Simulation summary

We ran HSE06 on the tellurium–vacancy pair (TeSi–VSi) in silicon-I (charge -1, spin 1/2, about Cs symmetry) and found that its total silicon spin population is 0.98 electrons and its total tellurium spin population is 0.02 electrons.